## CoPt(001) (P4/mmm) covered by TaN(10$\bar{1}$1) (P$\bar{6}$2m)
r2SCAN+rVV10 results
work of interfacial separation: 3.73 J m-2
d$_{min}$ (film–substrate): 2.02 angstrom
ΔΦ (TaN relative to CoPt): -1.18 eV

## Nb$_3$Te$_4$(10$\bar{1}$0) (P6$_3$/m)/FeAs$_2$(010) (Pnnm) stack
r2SCAN+rVV10 with HSE06 band edges results
remark: this method failed a lab check: a barrier's change between two metals on one substrate
Schottky barrier to the conduction band: 0.41 eV
Schottky barrier to the valence band: 0.91 eV

## P63/mmc Ti3Al(0001) on R-3c AlF3(10-11)
r2SCAN+rVV10 results
d$_{min}$ (film–substrate): 2.04 angstrom
interface dipole Δ: -1.79 eV

## Ge/In0.4375Al0.0625Ga0.5P on GaAs(110)
HSE06 + SOC results
remark: this method failed a lab check: barrier for electrons
ΔE$_c$ (In$_{0.4375}$Al$_{0.0625}$Ga$_{0.5}$P relative to Ge): 0.307 eV

## VZn3 on AlN(0001)
r2SCAN with HSE06 band edges results
remark: this method failed its lab check
Schottky barrier to the conduction band: 2.60 eV
Schottky barrier to the valence band: 3.01 eV

## P-4m2 AlInAs2(112) [zincblende (110)] on F-43m AlAs(110)
r2SCAN+rVV10 with dielectric-dependent hybrid r2SCAN band edges results
remark: not checked against measurements
ΔE$_v$ (AlInAs$_2$ relative to AlAs): 0.46 eV
ΔE$_c$ (AlInAs$_2$ relative to AlAs): -0.19 eV

## Pm-3m SrMg(111) on R-3m Al4C3(0001)
r2SCAN+rVV10 with HSE06 band edges results
remark: this method failed a lab check: a barrier's change between two metals on one substrate
Schottky barrier to the conduction band: 0.74 eV
Schottky barrier to the valence band: 1.40 eV

## crystalline AlOs gate on amorphous HfO$_2$, with 7 O/nm² at the interface
r2SCAN meta-GGA results
remark: a learned potential made the glass
work function Φ of the detached electrode: 4.976 eV
rigid work of separation: 3.093 J m-2

## interstitial hydrogen impurity at the interface between Ag(110) and GaAs(110), sheet concentration of 2.2×10¹⁴ atoms/cm²
HSE06 hybrid DFT results
remark: another sort of site lies lower; an idealized interface; the same calculation in r2SCAN failed its lab check on Si and Ge
energy of an interstitial in bulk GaAs relative to the main interface site: 1.65 eV
E$_{rel}$ of the interface interstitial vs. the main interface site: 0.00 eV
energy of the dopant on an interfacial Ag site with respect to the main interface site: -0.13 eV
energy change on moving from the main interface site to an interstitial site in the bulk of silver: 0.44 eV

## interface between Ru$_2$Si and c-BN(110)
r2SCAN meta-GGA results
energy per unit interface area: 3.83 J m-2

## Cu on ZnTe(001)
r2SCAN meta-GGA results
energy per unit interface area: 1.06 J m-2

## Ga_Si substitutional impurity at the TiSi(001)∥Si(111) interface, sheet concentration of 1.95×10¹⁴ atoms/cm²
HSE06 hybrid DFT results
remark: an idealized interface; the same calculation in r2SCAN failed its lab check
Schottky barrier height for electrons: 0.80 eV
p-type Schottky barrier height: 0.35 eV

## crystalline Zr$_3$VN$_4$ gate on amorphous Al$_2$O$_3$
r2SCAN meta-GGA results
remark: a learned potential made the glass; this method failed its lab check
effective metal work function: 3.228 eV

## P6/mmm TiB2(10-11) on P4/mmm TiAl(110)
r2SCAN+rVV10 results
work of interfacial separation: 3.75 J m-2
d$_{min}$ (film–substrate): 2.15 angstrom
ΔΦ (TiB$_2$ relative to TiAl): 0.42 eV

## Bi$_4$Ge$_3$O$_{12}$(100) (I$\bar{4}$3d)/GaN(100) (F$\bar{4}$3m) junction
r2SCAN+rVV10 with HSE06 band edges results
ΔE$_v$ (Bi$_4$Ge$_3$O$_{12}$ relative to GaN): 0.36 eV

## MgGa2 on CdZnTe2(001)
r2SCAN meta-GGA results
energy per unit interface area: -0.02 J m-2